Calculated properties

Calculations on substitutional lithium on the aluminum site (Li_{Al}) in ordered Ga0.75Al0.25P (P-43m, #215) (ordered alloy) with r²SCAN (remark: this charge state isn't settled) yield a distance from the Li atom to its nearest neighbour, P (charge 0) of 2.36 Å and a displacement of the Li atom from the lattice site (charge 0) of 0.04 Å.